Calculations on the reaction Ti(C6H6)2(g) + 3/2 [AlI3]2(g) + 9/2 H2(g) → Al3Ti(s) + 2 C6H6(g) + 9 HI(g) with r2SCAN+rVV10//rev-vdW-DF2 (remark: this method missed its lab check, putting depositions too far uphill) yield an electronic reaction energy of 8.68 eV, a reaction free energy with each gas at 1 bar (200 °C) of 5.62 eV, a reaction free energy with each gas at 1 bar (300 °C) of 5.04 eV and a reaction free energy with each gas at 1 bar (400 °C) of 4.48 eV.

With rev-vdW-DF2 on r2SCAN+rVV10 geometries, we obtain for the reaction Si-C + HCl → Si-Cl + H-C of one molecule with one Si-C bond in organosilicate glass (SiCOH) with CH2 as a quarter of its bridges (modelled as Si32C16O48H32) (at one 1.87 Å bond picked for a low transition state, with the attacked Si bonded to 2 O and 2 C, and the leaving C to 2 H and 2 Si at angles of 109°, 110° and 111° to the bond) (remark: not checked against measurements; the glass is a bond-switching model) an energy of the molecule beside the bond before it reacts (relative to the free gas and the empty glass) of -0.49 eV.

Calculations on SiHCl₂(ads) → SiCl₂(ads) + H(ads) on Si-terminated NiSi₂(111) with rev-vdW-DF2 (remark: not checked against measurements) yield a reaction energy (each species adsorbed separately) of 0.19 eV.

With r2SCAN, we obtain for an O atom (bonded to 2 In and 1 Ga; 3.03 Å from the defect) at an O vacancy (charge +2; the missing O was bonded to 3 In; nearest metals In at 2.3 Å, In at 2.5 Å, In at 2.7 Å, Ga at 3.2 Å and Ga at 3.6 Å) in amorphous InGaZnO4 of low density (4.75 g/cm³) (remark: such values missed their lab check; a learned potential made the glass) a quadrupole coupling C_Q of ¹⁷O of 5.92 MHz and a field-gradient asymmetry η of 0.32.

Calculations on the dissociation of adsorbed H₂O₂ into adsorbed OOH and H on Ir(111) with rev-vdW-DF2 (remark: further bonds break past the saddle) yield a O-H distance in the transition state (breaking bond) of 1.40 Å, a magnitude of the transition state's imaginary frequency (rigid slab) of 1053 cm-1, a net Bader charge on the adsorbate in the transition state of -0.17 e and a zero-point correction to the forward barrier of -0.19 eV.

Calculations on the aqueous conversion of [In(C4H5NO4)(H2O)3]⁺ (octahedral, singlet, ligand bound by 1 amine N and 2 carboxyl O) to [In(C4H6NO4)(OH)(H2O)5]⁺ (pentagonal bipyramidal, singlet, ligand bound by 1 carboxyl O, protonated at amine N) (balanced by liquid water; ligand, in any protonation state: L-aspartate) with ωB97M-V/SMD//B3LYP-D4 with 12 explicit outer waters and a learned potential's vibrations (remark: not checked against measurements; unsure by about 10 kJ/mol) yield a standard Gibbs energy change at 25 °C of 29.0 kJ/mol.

Calculations on the gas-phase ligand exchange Ir(acac)(CO)2 + Al(CH3)3 → Ir(CH3)(CO)2 + Al(acac)(CH3)2 (acac: acetylacetonate) with PW6B95-D3(BJ)//ωB97X-D3(BJ) (remark: not checked against measurements) yield a reaction enthalpy at 298 K of -29.2 kJ/mol.

Calculations on a Si vacancy near the interface of SiO2 on the polar faces of 4H-SiC (3.2 Å into the 4H-SiC from interface 1, the Si face, (0001), of 4H-SiC against SiO2, at a site bonded to 4 C) with HSE06 (remark: one site in one model; the defect moves or rebonds away from this site; this method missed its lab check) yield an isotropic C-13 hyperfine coupling of the atom with the most spin (charge state +1) of 123.2 MHz.

Calculations on MgAl₂ [I4₁/amd, #141] with r2SCAN + spin-orbit coupling (remark: not checked against measurements) yield a Fermi surface area summed over both spins of 40.2 Å⁻², a mean Fermi velocity of 12.3 ×10⁵ m/s and a density of states at the Fermi level of 0.385 states/(eV atom).

Calculations on TaCoSi [Pnma, #62] (r2SCAN-relaxed structure, b < a < c) with r2SCAN + spin-orbit coupling yield a ballistic conductance per area (across the (111) plane) of 0.144 ×10¹⁵ S/m².

Calculations on Ru(C₄H₁₃N₃)(H₂O)₃³⁺ (aq) (octahedral, doublet, ligand bound by 3 amine N; ligand, in any protonation state: diethylenetriamine) with B3LYP-D4/C-PCM with no outer waters yield a highest harmonic wavenumber of 3801 cm-1.

With LAK on r2SCAN geometries, we obtain for an In atom (bonded to 6 O; 2.87 Å from the defect) at interstitial H (charge -1; as a hydroxyl; nearest metals In at 2.6 Å, Ga at 2.8 Å, Ga at 2.8 Å, In at 2.9 Å and Ga at 3.0 Å) in a-In-Ga-O (cation ratio In:Ga = 3:1) (remark: such values missed their lab check, which had only other elements; a learned potential made the glass; it may ionize in a larger cell; metals trap two of the electrons, and in HSE06 such forms are almost never as stable as charge +1) a quadrupole coupling C_Q of ¹¹⁵In of 128 MHz.

Calculations on an H atom (of a hydroxyl; nearest O at 0.964 and 2.43 Å; its O has Zn at 1.98 Å (which has 5 O), Ga at 2.02 Å (5 O)) at interstitial H (charge -1; as a hydroxyl; nearest metals Zn at 2.5 Å, Ga at 2.5 Å, In at 2.6 Å, Zn at 2.6 Å and Zn at 2.9 Å) in amorphous mixed oxide of indium, gallium and zinc in the atomic proportions 1:3:6 with LAK on r2SCAN geometries (remark: such values missed their lab check, which had only other elements; a learned potential made the glass; metals trap two of the electrons, and in HSE06 such forms are almost never as stable as charge +1; includes a lasting rearrangement of the glass) yield a quadrupole coupling C_Q of ²H of 0.303 MHz and a field-gradient asymmetry η of 0.07.

Calculations on an O atom (bonded to 2 In and 1 Ga; 3.27 Å from the defect) at an O vacancy holding two H (charge +2; as one H on metal and a hydroxyl; the missing O was bonded to 3 In; nearest metals In at 2.1 Å, In at 2.5 Å, Zn at 2.8 Å, In at 2.9 Å and Zn at 3.4 Å) in amorphous In-Ga-Zn oxide (In:Ga:Zn = 4:2:3) with HSE06 on r2SCAN geometries (remark: such values missed their lab check; a learned potential made the glass) yield a quadrupole coupling C_Q of ¹⁷O of 5.51 MHz.

Calculations on gaseous Ba(allyl)2 with PBE0-D3(BJ) yield a dipole moment of 1.50 D, a HOMO energy of -5.05 eV, a theoretical HOMO-LUMO gap of 3.96 eV, a zero-point energy of 355.2 kJ/mol, a standard entropy at 298 K of 416 J/(mol K) and a harmonic wavenumber of the strongest infrared band of 1587 cm-1.

Calculations on cyclo[C(CHCH₃)CHCHCHCH]* ⟶ cyclo[C(CCH₃)CHCHCHCH]* + H* on CoSi₂(111) with Si termination with rev-vdW-DF2 (remark: not checked against measurements) yield a reaction energy (each species adsorbed separately) of 0.42 eV.